Crystal	System	Functional	Remark	¹¹⁵In C_Q [MHz]	η (EFG)
low-density a-InGaZnO$_{4}$ model with ρ = 5.24 g·cm⁻³	In atom (with a share of the trapped electrons; neighbours O at 2.16, 2.18, 2.20 and 2.29 Å; nearest metal Ga at 2.64 Å; 2.96 Å from the defect) at interstitial H (charge -1; as a hydroxyl; nearest metals Zn at 2.7 Å, In at 2.8 Å, Ga at 2.8 Å, In at 3.0 Å and Zn at 3.1 Å)	DFT-r2SCAN	such values missed their lab check, which had only other elements; a learned potential made the glass; metals trap two of the electrons, and in HSE06 such forms are almost never as stable as charge +1; includes a lasting rearrangement of the glass	-274	0.24